Calculated properties

According to LDA, the (11-20) surface of CuSnSb (P3m1) (6.1 Å film) (remark: doubtful) has a DOS near EF (about ±0.2 eV) of 0.363 states/eV per atom.
According to BEEF-vdW, the (100) surface of U2Rh2In (P4/mbm) (7.5 Å film) has a DOS near EF (about ±0.2 eV) of 1.950 states/eV per atom, a spin polarization near the Fermi level of 72.03 % and a largest local magnetic moment (spin contribution) of 2.541 μB.
At the r2SCAN+rVV10 level, the (10-10) dinickel silicide surface (P-62m, #189) (11.1 Å thick film) shows a DOS near EF (about ±0.2 eV) of 0.522 states/eV per atom.
According to LDA, a freestanding sheet of ZrVTe4 (P2/m, #10) (1-layer slab) (remark: doubtful) has a DOS near EF (about ±0.2 eV) of 0.643 states/eV per atom and a spin polarization near the Fermi level of 66.76 %.
According to v2-sregTM, the (100) Zr2RuGe2 surface (P4/mbm, #127) (16.1 Å thick film) has a DOS near EF (about ±0.2 eV) of 0.562 states/eV per atom.
According to r2SCAN, the (100) Hf4Rh3Zn surface (I4/mmm, #139) (6.9 Å thick film) has a DOS near EF (about ±0.2 eV) of 0.562 states/eV per atom.
At the BEEF-vdW level, the (110) Pd7SnP2 surface (Fmmm, #69) (4.0 Å thick film) (remark: doubtful) shows a DOS near EF (about ±0.2 eV) of 0.468 states/eV per atom.
At the LDA level, the (001) rocksalt indium monoselenide surface (11.6 Å thick film) shows a DOS near EF (about ±0.2 eV) of 0.419 states/eV per atom.
At the HSE12 level, the (100) LaNiAs2 surface (P4/nmm, #129) (4.0 Å thick film) shows a DOS near EF (about ±0.2 eV) of 0.246 states/eV per atom.
According to HSE06, In2Cu2Sn (C2/c, #15) has a DOS near EF (about ±0.2 eV) of 0.288 states/eV per atom.
According to r2SCAN, Ru2RhAl3 (P-3m1, #164) has a DOS near EF (about ±0.2 eV) of 0.485 states/eV per atom.
According to r2SCAN, the (110) surface of Mo3Ge2Si4 (I4/mmm) (9.1 Å film) has a DOS near EF (about ±0.2 eV) of 0.437 states/eV per atom.
According to LDA, the (110) CuInSn surface (F-43m, #216) (8.9 Å thick film) (remark: doubtful) has a DOS near EF (about ±0.2 eV) of 0.325 states/eV per atom.
According to PBEsol, the (101) Zr4Mn surface (I4/m, #87) (8.9 Å thick film) has a DOS near EF (about ±0.2 eV) of 1.133 states/eV per atom.
At the PBEsol+SOC level, RbEuS2 (R-3m, #166) shows a DOS near EF (about ±0.2 eV) of 1.037 states/eV per atom, a largest local magnetic moment (spin contribution) of 6.157 μB and a max. abs. orbital moment on a single atom of 0.849 μB.
According to PBEsol, the (11-20) surface of Ni2AgAl3 (P3m1) (5.6 Å film) (remark: doubtful) has a DOS near EF (about ±0.2 eV) of 0.712 states/eV per atom.
At the PBEsol level, the (100) surface of LaPtAuAl2 (P4/nmm) (6.6 Å film) shows a DOS near EF (about ±0.2 eV) of 0.759 states/eV per atom.
At the vdW-DF level, Co6Pd (I4/mmm, #139) shows a DOS near EF (about ±0.2 eV) of 1.149 states/eV per atom, a spin polarization near the Fermi level of -75.04 % and a largest local magnetic moment (spin contribution) of 1.716 μB.
At the HSE06 level, a (11-20)-cut slab of RuCo2PtAl4 (slab thickness ca. 8 Å, Miller indices {110} in the underlying cubic lattice, Si substitution at the outermost Al positions) shows a DOS near EF (about ±0.2 eV) of 0.219 states/eV per atom, a spin polarization near the Fermi level of 36.62 % and a largest local magnetic moment (spin contribution) of 1.709 μB.
At the PBEsol level, the (100) YTe2 surface (P4/nmm, #129) (15.3 Å thick film) (remark: doubtful) shows a DOS near EF (about ±0.2 eV) of 0.265 states/eV per atom.
According to LDA, the (100) AgCu6 surface (Immm, #71) (5.3 Å thick film) has a DOS near EF (about ±0.2 eV) of 0.373 states/eV per atom.
At the r2SCAN+D3(BJ) level, the (10-10) CaCuSn surface (P-62m, #189) (19.1 Å thick film) shows a DOS near EF (about ±0.2 eV) of 0.459 states/eV per atom.
At the HSE06 level, ZrMo3C2N2 (C2/m, #12) shows a DOS near EF (about ±0.2 eV) of 0.135 states/eV per atom.
According to optB88-vdW, the (010) YScMn2CSi2 surface (Cm, #8) (7.4 Å thick film) has a DOS near EF (about ±0.2 eV) of 0.710 states/eV per atom, a spin polarization near the Fermi level of 0.48 % and a largest local magnetic moment (spin contribution) of 2.727 μB.
At the LDA level, the (110) surface of Y3CoTe (P21/m) (3.5 Å film) shows a DOS near EF (about ±0.2 eV) of 1.045 states/eV per atom.
According to r2SCAN+D3(BJ)+SOC, the (010) ZrRhAs surface (Pnma, #62) (7.8 Å thick film) has a DOS near EF (about ±0.2 eV) of 0.531 states/eV per atom.
At the r2SCAN level, the (001) NbIr2 surface (I41/amd, #141) (18.0 Å thick film) shows a DOS near EF (about ±0.2 eV) of 0.572 states/eV per atom.
According to HISS, Ca2ZnGa6 (C2/m, #12) has a DOS near EF (about ±0.2 eV) of 0.263 states/eV per atom.
At the optPBE-vdW level, the (11-20) surface of SrAgIn2 (R-3m) (7.0 Å film) shows a DOS near EF (about ±0.2 eV) of 0.680 states/eV per atom.
At the HSE06 level, a (001) film of FeNi2 (about 9 Å thick) shows a DOS near EF (about ±0.2 eV) of 0.221 states/eV per atom, a spin polarization near the Fermi level of -16.03 % and a largest local magnetic moment (spin contribution) of 3.321 μB.
According to r2SCAN, the (110) V3Ir surface (Fm-3m, #225) (4.2 Å thick film) has a DOS near EF (about ±0.2 eV) of 1.012 states/eV per atom.
At the HSE06 level, a (001)-cut slab of ZrTiSi (with a thickness of about 7 Å, orientation given in the ordered crystal's own axes) shows a DOS near EF (about ±0.2 eV) of 0.653 states/eV per atom.